Computed values

TaSn₂Se₃Te₃ (space group No. 156); LDA; mean density of states in a window of roughly ±0.2 eV centred on EF 0.574 states/eV per atom
Si5C3Ge2 (space group Cm); PBEsol; mean density of states in a window of roughly ±0.2 eV centred on EF 0.175 states/eV per atom
C15 V₂Ta, uniaxial [001] strain of +1.5%, laterally clamped; PBE (remark: doubtful: the average over energy may be far from the value at the Fermi level itself, and can even change the other way); mean density of states in a window of roughly ±0.2 eV centred on EF 1.381 states/eV per atom
Sn₂Zn₂C₃ (space group No. 160); r²SCAN+rVV10; mean density of states in a window of roughly ±0.2 eV centred on EF 0.124 states/eV per atom
NbSi (space group No. 65); WC; mean density of states in a window of roughly ±0.2 eV centred on EF 0.519 states/eV per atom; ⟨vF⟩ 7.294 10⁵ m/s
Al₃Pt₃BC (space group No. 38); PBE; mean density of states in a window of roughly ±0.2 eV centred on EF 0.368 states/eV per atom
Sn₃Mg₅Na₂ (space group No. 139); TPSS; mean density of states in a window of roughly ±0.2 eV centred on EF 0.326 states/eV per atom
NbScAs₂Cl₂ (space group No. 187); optB88-vdW; mean density of states in a window of roughly ±0.2 eV centred on EF 0.632 states/eV per atom